formula  symmetry  method  result
orthorhombic Mg2CdZn2S5  Cmc2_1  DD-r²SCANH with spin-orbit coupling  calculated band gap 4.2 eV
monoclinic NdCuAg (001) surface  C2/m  r2SCAN meta-GGA  surface energy 1.1 J/m²